Computed values

Formula	Symmetry	Case	Theory	Remark	Formation energy E_f [eV]
trigonal BaSr2Ti2SnO9	P3m1	neutral Vac_Ti center (site 2 of 2), 30-atom cell, from the pure elements	SCAN	doubtful: it includes the strain energy of another functional's geometry	15.6
hexagonal Os	P63/mmc	neutral Vac_Os center, 36-atom cell, from the pure elements	DFT (r2SCAN)	-	3.1